1. Ca(O2)2 (calcium superoxide) (P2/m, no. 10): r2SCAN+rVV10 shifted to the HSE06 gap calculated excess of the optical onset over the energy gap 0.02 eV, direct absorption onset at α = 10 μm⁻¹ 2.57 eV, absorption coefficient at 589 nm from direct transitions 0.00 per μm, theoretical maximum power conversion efficiency of a 0.5 μm thick solar cell from direct absorption 14.9 %
2. MgCd4O5 (I4/m): r2SCAN shifted to the HSE06 gap calculated excess of the optical onset over the energy gap 1.38 eV, direct absorption onset at α = 10 μm⁻¹ 3.21 eV, absorption coefficient at 589 nm from direct transitions 0.00 per μm, theoretical maximum power conversion efficiency of a 0.5 μm thick solar cell from direct absorption 3.5 %
3. BiNiO3 (bismuth nickelate) (P-1, no. 2): r2SCAN+U shifted to the HSE06 gap calculated excess of the optical onset over the energy gap 0.30 eV, direct absorption onset at α = 10 μm⁻¹ 1.89 eV, absorption coefficient at 589 nm from direct transitions 20 per μm, theoretical maximum power conversion efficiency of a 0.5 μm thick solar cell from direct absorption 21.0 %
4. Ag5TlF6 (C2/m, no. 12): r2SCAN shifted to the HSE06 gap calculated excess of the optical onset over the energy gap 0.72 eV, direct absorption onset at α = 10 μm⁻¹ 3.63 eV, absorption coefficient at 589 nm from direct transitions 0.00 per μm, theoretical maximum power conversion efficiency of a 0.5 μm thick solar cell from direct absorption 2.3 %